DFT results

Ag₂BeSiSe₄ [I-4] by r2SCAN+rVV10 -> mass density 5.36 g/cm3, energy above the lowest-energy combination of other phases 19 meV atom⁻¹, cohesive energy 3.70 eV atom⁻¹
Y₃Pt₈Al₁₉ [P6₃/mmc] by r2SCAN -> mass density 7.50 g/cm3, energy above the lowest-energy combination of other phases 15 meV atom⁻¹, cohesive energy 5.20 eV atom⁻¹, density of states at the Fermi level 0.34 per eV per atom